Simulation summary

Compound	Space group	Theory	Electronic density of states near the Fermi level (within about 0.2 eV) [states/eV per atom]
Sr$_{2}$Hg$_{3}$ZnGa$_{4}$	P$\bar{4}$m2, #115	WC	0.328